Simulation summary

mBEEF run on scheelite-type BaWO4 (I4_1/a) finished: formation energy per atom = -2.93 eV/atom [experiment: formation enthalpy = -402 kcal/mol (298 K)]
DFT-LDA run on trigonal ordered SrCd0.5Zn0.5OS (P3m1) finished: hole conductivity effective mass (directional harmonic mean) = 0.559 mₑ
DFT (PBEsol) run on HfZr2Pt4Ge2Si2 (Immm) finished: volume = 16.3 A^3/atom
DFT (PBEsol) run on tetragonal Cs2MnF5 (P4/mmm) (remark: not the ground state; doubtful: the gap is so narrow that the bands may be inverted) finished: electron effective mass = 3.40 mₑ
optPBE-vdW run on tetragonal Cr2CoGe (P4/mmm) finished: density of electronic states g(E) within roughly 0.2 eV on either side of the Fermi level = 1.004 states/eV per atom, average vF = 2.053 10⁵ m/s
r2SCAN meta-GGA run on orthorhombic ZnSiO3 (Ibam) (remark: without LO-TO splitting) finished: highest-frequency Γ mode without LO–TO splitting = 1126 cm⁻¹
r2SCAN meta-GGA run on trigonal Ru7Mn3 (P3m1) finished: density ρ = 11.39 g/cc, mean distance to the closest neighbouring atom = 2.538 Å, unit-cell parameter a = 2.663 Å, c lattice constant = 20.72 Å, mean distance between the ruthenium site and the 12 closest atoms = 2.642 Å
DFT (PBEsol) run on trigonal Ta3TiC2Si2 (P3m1) (remark: without LO-TO splitting) finished: highest-frequency Γ mode without LO–TO splitting = 668 cm⁻¹
r2SCAN+rVV10 run on monoclinic GaBr2 (C2/m) finished: compression modulus = 16 GPa
DD-r2SCANH run on CaTiO3 (Amm2) finished: calculated band gap = 4.24 eV [experiment: CaTiO3 (perovskite, Pnma): band gap = 3.49 eV (commercial sample)]
r2SCAN+rVV10 run on cubic NaBiTa2O6 (Fm-3m) finished: density of electronic states g(E) within roughly 0.2 eV on either side of the Fermi level = 0.354 states/eV per atom
r2SCAN meta-GGA run on cubic Ca2ZnGe (Fm-3m) finished: lowest q = 0 optical phonon frequency ν_opt (minus sign if imaginary) = 94.43 cm⁻¹